{"compound": "trigonal MgLaPt2Al2", "space_group": "#164", "method": "MACE-MPA-0 (machine-learned potential)", "volume per atom [Å³/atom]": 20.0}
{"compound": "monoclinic ordered YAgSe1.5S0.5", "space_group": "#8", "system": "at 2 GPa", "method": "HSE06", "calculated E_gap [eV]": 2.57}